formula, symmetry, functional, result
C20H20N2O8Zn, P-1, HSE06 hybrid DFT, calculated band gap 2.63 eV
In2Ir2CoFeHf2, P-4m2, r2SCAN meta-GGA, calculated band gap 0.00 eV
lukechangite Na3Ce2C4O12F, -, r²SCAN+U, mean electron mass 50.00 electron masses
CrBa2Cl6, P21/c, r²SCAN+U+rVV10 shifted to the HSE06 gap, onset of direct absorption at 1 per μm 3.50 eV; calculated onset above band gap 0.07 eV; onset of direct absorption at 10 per μm 5.98 eV; direct absorption at 589 nm 0.00 per μm; efficiency of an ideal solar cell 0.5 μm thick by direct absorption 0.5 %